Crystal & Space group & System & Method & Result & measured \\
\hline
SrMg2Au & Cmcm & - & r²SCAN & density 5.29 g/cm³; decomposition energy ΔEd (compound minus competing phases) -10 meV atom⁻¹; cohesive energy per atom 2.66 eV atom⁻¹; DOS(EF) 0.51 per eV per atom & - \\
monoclinic KHoTi₂O₆ & C2/m, monoclinic & - & r²SCAN & density 5.76 g/cm³; decomposition energy ΔEd (compound minus competing phases) 20 meV atom⁻¹ & - \\
monoclinic PbSnI₄ & C2/m, monoclinic & - & rev-vdW-DF2 & density 5.54 g/cm³; decomposition energy ΔEd (compound minus competing phases) 0 meV atom⁻¹ & - \\
monoclinic K₅BiWO₄ & C2, monoclinic & no spin & r²SCAN & density 3.71 g/cm³; cohesive energy per atom 4.04 eV atom⁻¹ & - \\
triclinic Bi₈GaB₂₃S₄₈ & P1, triclinic & - & r2SCAN+rVV10 & density 3.38 g/cm³; decomposition energy ΔEd (compound minus competing phases) 30 meV atom⁻¹; cohesive energy per atom 4.40 eV atom⁻¹ & - \\
rhombohedral BiAlO₃ & R3m, rhombohedral & - & r²SCAN & density 8.41 g/cm³; decomposition energy ΔEd (compound minus competing phases) 56 meV atom⁻¹; cohesive energy per atom 5.14 eV atom⁻¹ & BiAlO3 (perovskite, R3c): density 8.201 g/cm³ (from unit-cell volume) \\
tetragonal Pd₂CdZn & P4/mmm, tetragonal & - & PBEsol & density 10.76 g/cm³; DOS(EF) 0.23 per eV per atom & - \\
LiBiOTe & P3m1 & - & vdW-DF3-opt2 & density 6.86 g/cm³; decomposition energy ΔEd (compound minus competing phases) 206 meV atom⁻¹ & - \\
hexagonal CaIn₂ & P6₃/mmc, hexagonal & - & r²SCAN & density 5.52 g/cm³; decomposition energy ΔEd (compound minus competing phases) -119 meV atom⁻¹; cohesive energy per atom 2.89 eV atom⁻¹; DOS(EF) 0.12 per eV per atom & - \\
Sn2BrF3 & P213 & - & r²SCAN & density 4.76 g/cm³; decomposition energy ΔEd (compound minus competing phases) -14 meV atom⁻¹; cohesive energy per atom 3.78 eV atom⁻¹ & - \\
tetragonal Nb₄FeBe & P4/mcc, tetragonal & - & r²SCAN & density 7.81 g/cm³; cohesive energy per atom 5.70 eV atom⁻¹; DOS(EF) 0.914 per eV per atom & - \\
orthorhombic AgTeS & Pmn2₁, orthorhombic & - & r²SCAN & density 6.04 g/cm³; cohesive energy per atom 2.74 eV atom⁻¹; DOS(EF) 0.481 per eV per atom & - \\
NbSiAs & P4/nmm & - & r²SCAN & density 6.69 g/cm³; cohesive energy per atom 5.30 eV atom⁻¹; DOS(EF) 0.177 per eV per atom & - \\
rhombohedral RbCaI₃ & R3̄c, rhombohedral & - & r2SCAN+rVV10 & density 3.86 g/cm³; decomposition energy ΔEd (compound minus competing phases) 39 meV atom⁻¹; cohesive energy per atom 3.26 eV atom⁻¹ & - \\
tetragonal Zn(SeCN)₂ & P4₁2₁2, tetragonal & - & r²SCAN & density 2.73 g/cm³; decomposition energy ΔEd (compound minus competing phases) 371 meV atom⁻¹; cohesive energy per atom 4.35 eV atom⁻¹ & - \\
clinopyroxene MgGeO3 & C2/c & - & r²SCAN & density 4.43 g/cm³; decomposition energy ΔEd (compound minus competing phases) -8 meV atom⁻¹; cohesive energy per atom 5.17 eV atom⁻¹ & MgGeO3 (ilmenite, R-3): density 4.97 g/cm³ \\